First-principles data

Mn_Al substitution at the Σ3 (111)[1-10] STGB in CsCl-type NiAl, 7.04 solute atoms/nm² | PBEsol + Landauer transport (remark: the same calculation in r2SCAN missed its lab check on pure metals' clean boundaries; what a magnetic solute adds depends strongly on the functional; may not be converged) | spin-up specific resistance 1.44 fΩ m² | spin-down specific resistance 5.89 fΩ m²
aqueous conversion of [Bi(NH3)6(H2O)]³⁺ (capped octahedral, singlet) to [Bi(NH3)6]³⁺ (octahedral, singlet), water in the balanced reaction taken as liquid | r2SCAN-D4/SMD//B3LYP-D4 with no outer waters (remark: not checked against measurements) | standard ΔG at 25 °C 1.7 kJ mol⁻¹